Calculations on (001)-oriented m-HfO₂ (P21/c) between two ruthenium (0001) electrodes shorted to each other (8 cation planes thick, clamped to the polar phase's lattice, twofold axis a along the polar phase's long axis, hcp Ru strained to fit the film, abrupt single-domain model) with TASK on r²SCAN+rVV10 geometries (remark: not checked against measurements; the electrode is strained by up to 6.4%) yield an absolute value of the out-of-plane field E_z in the film of 0.1 MV/cm.